PET-OMat-S (machine-learned potential) gives MnVO4 in Cmmm a shear modulus (VRH average) of 92.66 GPa, a polycrystalline Young's modulus (Hill) of 241.3 GPa, a Poisson's ratio (Hill) of 0.302, a polycrystalline longitudinal sound velocity of 8.351 km/s, a vt (polycrystal) of 4.448 km/s and a Debye temperature ΘD from the average sound velocity of 685.9 K.
DFT-PBEsol predicts that rhombohedral AlGa3BP5 in R3m has a shear modulus (VRH average) of 55.58 GPa, a polycrystalline Young's modulus (Hill) of 139.1 GPa, a C11 of 165.7 GPa, a C12 of 54.82 GPa and a C13 of 47.88 GPa.
PET-OMAD-S (machine-learned potential) predicts that Sc4InC2Pb in P-6m2 has a shear modulus (VRH average) of 46.97 GPa, a polycrystalline Young's modulus (Hill) of 117.5 GPa, a C11 of 160.5 GPa, a C12 of 52.43 GPa, a C13 of 32.81 GPa and a C33 of 151.2 GPa.
Experimentally, LiTaO3 (R3c) has a Young's modulus of 200 GPa (approximate value). Experimentally, LiTaO3 (trigonal, R3c) has a shear modulus of 92.02 GPa (298 K, Hill average of single-crystal elastic constants). DFT-PBEsol predicts that LiTaO3 in R-3c has a shear modulus (VRH average) of 103.3 GPa, a polycrystalline Young's modulus (Hill) of 254.4 GPa, a C11 of 293.4 GPa, a C12 of 66.52 GPa and a C13 of 104.2 GPa.